Calculated properties

Task: estimate the HISS result for oxygen vacancy (V_O) in amorphous indium hafnium zinc oxide with In:Hf:Zn = 3:1:2 (23 potential electron traps sampled, Fermi level at the conduction band bottom) (remark: a learned potential made the glass; not checked against measurements).
Answer: percentage of sites favoring the 0 charge state energetically 57 % and percentage of sites favoring the +2 charge state energetically 43 %